LDA predicts that the (001) surface of ScHfAg (Pnma) (12.0 Å film) (remark: doubtful: it includes the strain energy of another functional's geometry) has a surface energy of 2.46 J/m2.